First-principles data

According to PBEsol+DMFT at 600 K with U = 3.5 eV, LiV2O4 in Fd-3m (u: 3.5, double counting: following, kelvin: 600) has a magnetic-ion contribution to the states at the poorer edge of the DMFT gap (0 if there is no gap or a wide band sets it) of 0.0 %.

At the r2SCAN meta-GGA level, Hf₄N₃ in R-3m shows a crystallographic density Dx of 13.55 g/cm^3, a cohesive energy per atom of 7.38 eV atom⁻¹ and a density of states at the Fermi level of 0.29 per eV per atom.

According to r2SCAN meta-GGA, Ga₂Co₁₅Ce₂ in R-3m has a magnetization M of 1.16 μ_B/atom.

According to DFT (PBE), NdLiSb₂ in P4/nmm has a volume per atom of 25.7 A^3/atom.

At the PBEsol+DMFT at 600 K with a fixed double counting level, ZnRh₂Co in Fm-3m (double counting: fixed, kelvin: 600) shows a magnetic-ion contribution to the states at the poorer edge of the DMFT gap (0 if there is no gap or a wide band sets it) of 0.0 % and a mean long-time local moment on cobalt in dynamical mean-field theory of 1.9 μ_B.

As measured, PdK2P2 (Cmcm) has a density of 3.142 g/cm³ (K2PdAs2 type, X-ray). At the r2SCAN meta-GGA level, PdK₂P₂ in Cmcm shows a crystallographic density Dx of 3.33 g/cm^3, a signed distance to the hull of all other phases (positive above) of 207 meV atom⁻¹, a cohesive energy per atom of 2.95 eV atom⁻¹ and a density of states at the Fermi level of 0.53 per eV per atom.

At the r2SCAN meta-GGA level, CsCo2F7 in Pbam shows a magnetization M of 0.00 μ_B/atom.

At the r2SCAN meta-GGA level, MnZnKF₆ in Fddd shows a crystallographic density Dx of 3.65 g/cm^3, a signed distance to the hull of all other phases (positive above) of 52 meV atom⁻¹, a cohesive energy per atom of 4.02 eV atom⁻¹ and a density of states at the Fermi level of 0.06 per eV per atom.